DFT results

crystal & system & functional & remark & result \\
\hline
aqueous cleavage of the Si-N bond of Si(OH)3-NH2 (a cluster model of silicon nitride) by water (helped by NH4⁺) & 3 added explicit waters, c(etchant) = 1 mol/L, along the associative path & ωB97M-V/C-PCM//B3LYP-D4 & this method missed its lab check; ωB97M-V's Si-N barriers are far below those from measured etch rates & Gibbs energy of activation at 25 °C taken as the largest increase from the reactants or any preceding minimum 41.4 kJ mol⁻¹; log10 of the per-bond transition state theory rate in s⁻¹ at 25 °C in 1 M etchant 5.5 \\
Si(OH)$_3$–CH$_3$ + HF·H$_3$O⁺ (aqueous Si–C cleavage, low-k OSG cluster model) & 3 further explicit waters, etchant at 1 mol/L, its parts already together, an alternative to the lowest path found, dissociative path & PBE0-D3(BJ)/SMD//B3LYP-D4 & this method missed its lab check & Gibbs energy of activation at 25 °C taken as the largest increase from the reactants or any preceding minimum 162.1 kJ mol⁻¹ \\